r²SCAN+rVV10 gives the reaction Si-H + H2 → Si-H + H2 of one molecule with one Si-H bond in a-SiC:H with 42 at.% H (modeled as Si40C44H60) (at one 1.48 Å bond picked as typical, with the attacked Si bonded to H at 1.48, C at 1.84, C at 1.88 and C at 1.95 Å, and the leaving H to 1 Si, at the transition state) (remark: the glass is a bond-switching model; other bonds change too) a Bader charge on the attacked Si atom of 2.74 e, a leaving H Bader charge of -0.33 e, a Bader charge q of the attacking H from the incoming molecule of -0.53 e and a Bader charge of the transferred hydrogen of 0.06 e.

r²SCAN+rVV10 predicts that the reaction Si-O + H2O → Si-OH + H-O of one molecule with one Si-O bond in low-density a-SiO2 (at one 1.63 Å bond picked for a low transition state, with the attacked Si bonded to 4 O, and the leaving O to 2 Si at an angle of 125° to the bond, at the transition state) (remark: the glass is a bond-switching model) has a Bader charge on the attacked Si atom of 3.26 e, a leaving O Bader charge of -1.55 e, a net Bader charge on the reacting molecule's O of -1.39 e and a Bader charge of the transferred hydrogen of 0.66 e.

r²SCAN+rVV10 gives the reaction Si-CH3 + HF → Si-F + CH4 of one molecule with one Si-CH3 bond in organosilicate glass (SiCOH) with two methyl groups to three Si (modelled as Si27C18O45H54) (at one 1.83 Å bond picked as typical, with the attacked Si bonded to 3 O and 1 C, and the leaving C to 3 H and 1 Si at angles of 108°, 111° and 113° to the bond, before the molecule comes) (remark: the glass is a bond-switching model) a Bader charge on the attacked Si atom of 3.15 e and a leaving C Bader charge of -0.78 e.

r²SCAN+rVV10 gives the reaction Si-C + HF → Si-F + H-C of one molecule with one Si-C bond in amorphous SiBCN with 8 at.% H (Si28B24N54C8H10 model) (at one 1.77 Å bond picked for a low product, with the attacked Si bonded to 2 N and 1 C, and the leaving C to 1 B and 2 Si at angles of 110° and 117° to the bond, before the molecule comes) (remark: the glass is a bond-switching model) a Bader charge on the attacked Si atom of 2.78 e and a leaving C Bader charge of -2.62 e.

r²SCAN+rVV10 gives the reaction Si-O + HBr → Si-Br + H-O of one molecule with one Si-O bond in phosphosilicate glass with one P to eight Si (modelled as Si32P4O74) (at one 1.61 Å bond picked as typical, with the attacked Si bonded to 4 O, and the leaving O to 2 Si at an angle of 158° to the bond, before the molecule comes) (remark: the glass is a bond-switching model) a Bader charge on the attacked Si atom of 3.27 e and a leaving O Bader charge of -1.64 e.

r²SCAN+rVV10 predicts that the reaction Si-O + HCl → Si-Cl + H-O of one molecule with one Si-O bond in a-SiO2 with OH:Si = 1:6 (Si36O75H6 cell) (at one 1.59 Å bond picked as typical, with the attacked Si bonded to 4 O, and the leaving O to 2 Si at an angle of 172° to the bond, with the molecule beside it, before it reacts) (remark: the glass is a bond-switching model) has a Bader charge on the attacked Si atom of 3.27 e, a leaving O Bader charge of -1.65 e, a net Bader charge on the reacting molecule's Cl of -0.36 e and a Bader charge of the transferred hydrogen of 0.35 e.

r²SCAN+rVV10 predicts that the reaction Si-N + NH3 → Si-NH2 + H-N of one molecule with one Si-N bond in amorphous Si3N4 (at one 1.65 Å bond picked for a low transition state and for a low product, with the attacked Si bonded to 4 N, and the leaving N to 3 Si at angles of 118° and 132° to the bond, at the transition state) (remark: a learned potential made the glass; the attacked bond doesn't fully break) has a Bader charge on the attacked Si atom of 3.10 e, a leaving N Bader charge of -2.20 e, a net Bader charge on the reacting molecule's N of -1.58 e and a Bader charge of the transferred hydrogen of 0.48 e.

r²SCAN+rVV10 gives the reaction Si-O + H2O → Si-OH + H-O of one molecule with one Si-O bond in amorphous Si2N2O (at one 1.61 Å bond picked as typical, with the attacked Si bonded to 3 O and 1 N, and the leaving O to 2 Si at an angle of 122° to the bond, before the molecule comes) (remark: a learned potential made the glass) a Bader charge on the attacked Si atom of 3.23 e and a leaving O Bader charge of -1.64 e.

r²SCAN+rVV10 predicts that the reaction Si-H + H2O → Si-OH + H2 of one molecule with one Si-H bond in hydrogenated amorphous silicon carbonitride (SiCN:H) with 21% H (modelled as Si46N32C26H28) (at one 1.49 Å bond picked as typical, with the attacked Si bonded to 1 H, 1 N and 2 C, and the leaving H to 1 Si, at the transition state) (remark: the glass is a bond-switching model) has a Bader charge on the attacked Si atom of 2.82 e, a leaving H Bader charge of -0.57 e, a net Bader charge on the reacting molecule's O of -1.37 e and a Bader charge of the transferred hydrogen of 0.51 e.

r²SCAN+rVV10 gives the reaction Si-C + H2O → Si-OH + H-C of one molecule with one Si-C bond in amorphous Si42C10O64 cell representing H-free SiOC with 9 at.% C (at one 2.05 Å bond picked for a low transition state, with the attacked Si bonded to 2 O and 2 C, and the leaving C to 4 Si at angles of 100°, 101° and 113° to the bond, at the transition state) (remark: the glass is a bond-switching model) a Bader charge on the attacked Si atom of 3.04 e, a leaving C Bader charge of -2.67 e, a net Bader charge on the reacting molecule's O of -1.40 e and a Bader charge of the transferred hydrogen of 0.64 e.

r²SCAN+rVV10 predicts that the reaction Si-O + HF → Si-F + H-O of one molecule with one Si-O bond in CH2-bridged OSG (SiCOH) with CH2 at 25% of the bridging sites (modeled as Si32C16O48H32) (at one 1.62 Å bond picked for a low product, with the attacked Si bonded to 4 O, and the leaving O to 2 Si at an angle of 162° to the bond, with the molecule beside it, before it reacts) (remark: the glass is a bond-switching model) has a Bader charge on the attacked Si atom of 3.28 e, a leaving O Bader charge of -1.64 e, a net Bader charge on the reacting molecule's F of -0.80 e and a Bader charge of the transferred hydrogen of 0.76 e.

r²SCAN+rVV10 gives the reaction Si-Si + HF → Si-F + H-Si of one molecule with one Si-Si bond in amorphous SiOₓ with x = 1.75 (modelled as Si40O70) (at one 2.29 Å bond picked for a low transition state, with the attacked Si bonded to 3 O and 1 Si, and the leaving Si to 3 O and 1 Si at angles of 100°, 109° and 120° to the bond, before the molecule comes) (remark: the glass is a bond-switching model) a Bader charge on the attacked Si atom of 2.51 e and a leaving Si Bader charge of 2.43 e.

r²SCAN+rVV10 predicts that the reaction Si-CH3 + NH3 → Si-NH2 + CH4 of one molecule with one Si-CH3 bond in Si22C22O33H66 supercell representing low-k OSG (SiCOH) with one terminal methyl per Si (at one 1.84 Å bond picked for a low product, with the attacked Si bonded to 3 O and 1 C, and the leaving C to 3 H and 1 Si at angles of 110°, 112° and 112° to the bond, with the molecule beside it, before it reacts) (remark: the glass is a bond-switching model) has a Bader charge on the attacked Si atom of 3.15 e, a leaving C Bader charge of -0.75 e, a net Bader charge on the reacting molecule's N of -1.20 e and a Bader charge of the transferred hydrogen of 0.38 e.

r²SCAN+rVV10 gives the reaction Si-CH3 + HCl → Si-Cl + CH4 of one molecule with one Si-CH3 bond in OSG (SiCOH) with one methyl group per three Si atoms (modeled as Si30C10O55H30) (at one 1.84 Å bond picked for a low product, with the attacked Si bonded to 3 O and 1 C, and the leaving C to 3 H and 1 Si at angles of 111°, 111° and 111° to the bond, with the molecule beside it, before it reacts) (remark: the glass is a bond-switching model) a Bader charge on the attacked Si atom of 3.16 e, a leaving C Bader charge of -0.81 e, a net Bader charge on the reacting molecule's Cl of -0.36 e and a Bader charge of the transferred hydrogen of 0.35 e.

r²SCAN+rVV10 predicts that the reaction Si-CH3 + HBr → Si-Br + CH4 of one molecule with one Si-CH3 bond in amorphous SiCN:H with a hydrogen content of 39 at.% (simulation cell Si36N22C28H54) (at one 1.87 Å bond picked as typical, with the attacked Si bonded to 1 H and 3 C, and the leaving C to 3 H and 1 Si at angles of 105°, 113° and 114° to the bond, in the product) (remark: the glass is a bond-switching model) has a Bader charge on the attacked Si atom of 2.68 e and a net Bader charge on the reacting molecule's Br of -0.70 e.

r²SCAN+rVV10 predicts that the reaction Si-Si + H2O → Si-OH + H-Si of one molecule with one Si-Si bond in Si-rich a-SiN:H with 13 at.% H (Si52N56H16 model) (at one 2.6 Å bond picked for a low transition state, with the attacked Si bonded to 2 N and 2 Si, and the leaving Si to 1 N and 3 Si at angles of 109°, 112° and 126° to the bond, in the product) (remark: the glass is a bond-switching model) has a Bader charge on the attacked Si atom of 2.42 e, a leaving Si Bader charge of 1.58 e, a net Bader charge on the reacting molecule's O of -1.44 e and a Bader charge of the transferred hydrogen of -0.67 e.

r²SCAN+rVV10 predicts that the reaction Si-Si + H2 → Si-H + H-Si of one molecule with one Si-Si bond in silicon (amorphous, hydrogenated, 10 at.% H, cell formula H12Si108) (at one 2.37 Å bond picked for a low transition state, with the attacked Si bonded to 4 Si, and the leaving Si to 4 Si at angles of 84°, 121° and 131° to the bond, at the transition state) (remark: a learned potential made the glass; other bonds change too; the highest of 2 saddles; a higher saddle may lie on the way) has a Bader charge on the attacked Si atom of 0.47 e, a leaving Si Bader charge of 0.04 e, a Bader charge q of the attacking H from the incoming molecule of -0.32 e and a Bader charge of the transferred hydrogen of -0.25 e.

r²SCAN+rVV10 gives the reaction Si-O + H2O → Si-OH + H-O of one molecule with one Si-O bond in amorphous Na2Si2O5 (at one 1.57 Å bond picked for a low transition state, with the attacked Si bonded to 4 O, and the leaving O to 1 Si and 3 Na at angles of 92°, 100° and 147° to the bond, in the product) (remark: a learned potential made the glass; other bonds change too; the attacked bond doesn't fully break) a Bader charge on the attacked Si atom of 3.24 e, a leaving O Bader charge of -1.47 e, a net Bader charge on the reacting molecule's O of -1.47 e and a Bader charge of the transferred hydrogen of 0.63 e.

r²SCAN+rVV10 predicts that the reaction Si-O + H2 → Si-H + H-O of one molecule with one Si-O bond in Si28B6P4O75 glass (a borophosphosilicate with Si, B and P in the atomic proportions 14:3:2) (at one 1.6 Å bond picked for a low transition state, with the attacked Si bonded to 4 O, and the leaving O to 2 Si at an angle of 149° to the bond, before the molecule comes) (remark: the glass is a bond-switching model) has a Bader charge on the attacked Si atom of 3.26 e and a leaving O Bader charge of -1.62 e.

r²SCAN+rVV10 predicts that the reaction Si-O + HF → Si-F + H-O of one molecule with one Si-O bond in Si4O5N2 in the amorphous state (at one 1.64 Å bond picked for a low transition state, with the attacked Si bonded to 3 O and 1 N, and the leaving O to 2 Si at an angle of 94° to the bond, in the product) (remark: a learned potential made the glass) has a Bader charge on the attacked Si atom of 3.23 e, a leaving O Bader charge of -1.48 e, a net Bader charge on the reacting molecule's F of -0.86 e and a Bader charge of the transferred hydrogen of 0.66 e.

r²SCAN+rVV10 gives the reaction Si-N + HCl → Si-Cl + H-N of one molecule with one Si-N bond in amorphous SiOCN with 11 at.% H (Si40O40N18C10H14 model) (at one 1.75 Å bond picked for a low product, with the attacked Si bonded to 2 O and 2 N, and the leaving N to 3 Si at angles of 125° and 126° to the bond, at the transition state) (remark: the glass is a bond-switching model; the highest of 2 saddles) a Bader charge on the attacked Si atom of 3.11 e, a leaving N Bader charge of -2.01 e, a net Bader charge on the reacting molecule's Cl of -0.75 e and a Bader charge of the transferred hydrogen of 0.46 e.

r²SCAN+rVV10 gives the reaction Si-O + H2O → Si-OH + H-O of one molecule with one Si-O bond in amorphous HfSiO4 (at one 1.61 Å bond picked as typical, with the attacked Si bonded to 4 O, and the leaving O to 1 Si and 2 Hf at angles of 96° and 159° to the bond, at the transition state) (remark: a learned potential made the glass; other bonds change too; the attacked bond doesn't fully break) a Bader charge on the attacked Si atom of 3.23 e, a leaving O Bader charge of -1.46 e, a net Bader charge on the reacting molecule's O of -1.38 e and a Bader charge of the transferred hydrogen of 0.64 e.

r²SCAN+rVV10 predicts that the reaction Si-F + H2O → Si-OH + HF of one molecule with one Si-F bond in fluorosilicate glass (SiOF) with 7 atomic percent fluorine (model composition Si36F8O68) (at one 1.58 Å bond picked as typical, with the attacked Si bonded to F at 1.58, O at 1.60, O at 1.60 and O at 1.63 Å, and the leaving F to 1 Si, in the product) (remark: the glass is a bond-switching model) has a Bader charge on the attacked Si atom of 3.26 e and a net Bader charge on the reacting molecule's O of -1.45 e.

r²SCAN+rVV10 gives the reaction Si-N + H2O → Si-OH + H-N of one molecule with one Si-N bond in a-SiN:H ([H] = 20 at.%, cell composition Si44N62H26) (at one 1.71 Å bond picked as typical, with the attacked Si bonded to 4 N, and the leaving N to 3 Si at angles of 111° and 131° to the bond, with the molecule beside it, before it reacts) (remark: the glass is a bond-switching model) a Bader charge on the attacked Si atom of 3.09 e, a leaving N Bader charge of -2.32 e, a net Bader charge on the reacting molecule's O of -1.28 e and a Bader charge of the transferred hydrogen of 0.60 e.